[r2SCAN] amorphous indium gallium zinc oxide with an atomic ratio of In:Ga:Zn = 4:1:1, O atom (bonded to 3 In and 1 Ga; 3.18 Å from the defect) at interstitial H (charge -1; as H on metal; nearest metals Zn at 1.6 Å, In at 2.4 Å, Ga at 2.9 Å, In at 3.0 Å and In at 3.0 Å) (remark: such values missed their lab check; a learned potential made the glass; usually not the lowest form at this charge): C_Q(¹⁷O) = 2.40 MHz, asymmetry η_Q of the quadrupole coupling tensor = 0.22
[r²SCAN+rVV10//rev-vdW-DF2] reaction Cu(acac)* → Cu* + acac* on Al/Cu-terminated θ-CuAl2(101), acac: acetylacetonate (remark: the same calculation in rev-vdW-DF2 missed its lab check; the surface itself rearranges; no saddle, as the path falls straight to the products; the top lies below the separated reactants or products): energy barrier of the proposed pathway from the adsorbed reactant = -0.09 eV
[RPBE//rev-vdW-DF2] *Al(C2H5)3 decomposition to *Al(C2H5)2 + *C2H5 over the Al-terminated (100) facet of RuAl already covered by 11.2 F adatoms per nm², surface cell area 1.07 nm² (remark: the layer rearranges into a higher form than its reference, and a lower one may exist; it may split as it lands): E_TS − E_IS, with the adsorbed reactant as initial state = 0.04 eV
[r²SCAN+rVV10] held-flat layered hexagonal Al0.75Sc0.25N with O on the anion sublattice (6.25% of sites) and compensating vacancies on the cation sublattice (2.08% of sites), lattice-matched in plane to wurtzite (0001), biaxially strained by +1%, one SQS supercell (Al35Sc12N45O3) (remark: not checked against measurements): unit-cell parameter a = 3.254 angstrom, lattice parameter c = 4.415 angstrom
[r²SCAN with semicore states] amorphous indium gallium zinc oxide with an atomic ratio of In:Ga:Zn = 1:4:1, O atom (bonded to 1 In and 2 Ga at 1.81 to 2.08 Å), quenched sample no. 5, free of defects (remark: such values missed their lab check; a learned potential made the glass): C_Q(¹⁷O) = 5.16 MHz
[rev-vdW-DF2] clean cobalt (0001) surface, ordered monolayer of the carboxylic acid C12H24O3 (R-COOH → RCOO* + ½ H2, R = 11-hydroxyundecyl) (remark: not checked against measurements; a small difference, which magnifies errors): reaction energy per additional molecule as coverage goes from 3.81 to 4.76 nm⁻² (negative if favourable) = -2.2 eV, reaction energy per additional molecule as coverage goes from 4.76 to 5.44 nm⁻² (negative if favourable) = -2.7 eV
[optB86b-vdW on r²SCAN geometries] divanadium nitride (P-31m), Be incorporated on the vanadium sublattice (Be_V), chemical potentials bounded by the elemental phases or spontaneous vacancy formation, competing compounds not considered (remark: not checked against measurements): dissolution energy of Be from bulk Be (V-rich) = 1.79 eV, dissolution energy of Be from bulk Be (N-rich) = 0.14 eV
[r²SCAN ΔSCF] a-InGaO (In:Ga = 2:1), O atom (of a hydroxyl; neighbours Ga at 1.94 Å (which has 5 O), In at 2.26 Å (4 O), In at 2.50 Å (6 O); H at 0.983 Å; 0.98 Å from the defect) at interstitial H (charge -1; as a hydroxyl; nearest metals Ga at 2.5 Å, In at 2.7 Å, In at 2.8 Å, In at 3.0 Å and In at 3.1 Å) (remark: a learned potential made the glass; it may ionize in a larger cell; metals trap two of the electrons, and in HSE06 such forms are almost never as stable as charge +1; includes a lasting rearrangement of the glass; without the cell's charged background, about 0.2 eV higher per unit of positive charge): O 1s core-level binding energy shift relative to the O average in the defect-free film = 0.80 eV